## BaSbAsP [Cm]
r²SCAN0 results
calculated band gap: 1.51 eV